DD-PBE0 on HSE06 geometries predicts that the magnesium-fluorine pair (Mg_{Al}–F_{O}) in theta-Al₂O₃ (charge +1, spin 1/2, on the O site with 3 Al at a mean 1.83 Å and the Al site with 6 O at a mean 1.93 Å, about C1 symmetry, nucleus: Al with 6 O at 1.87 to 1.98 Å, 1.98 Å from the atom with the most spin) (remark: HSE06, which gave the structure, may spread the hole too far; the isotropic part lacks core polarization) has a ²⁷Al Fermi contact coupling A_iso of -15.1 MHz and a b(²⁷Al) = (A_∥ − A_iso)/2 of 1.11 MHz.